{"compound": "reaction Rh(acac)(CO)2* → Rh(CH3C(O)CHC(CH2)O)(CO)2* + H* on Rh(211)", "system": "acac: acetylacetonate", "method": "optB88-vdW//rev-vdW-DF2", "remark": "this method puts whole depositions too far uphill", "reaction energy (each species adsorbed separately) [eV]": -0.18}
{"compound": "S substituting for Mo at the coincidence interface of tetragonal MoSi2(110) with bcc Ta(110)", "system": "one solute atom per 1.06 nm², matched at 3:7 surface cells, rotated by 24.7°, Ta strained by 1.4% and -3.1%", "method": "PBEsol", "remark": "not checked against measurements; an idealized interface, with no sites tried inside the Ta; the solute relaxes over 1 Å off that site", "segregation energy from a substitutional site in bulk MoSi2 (negative if bound) (most stable site) [eV]": -2.80}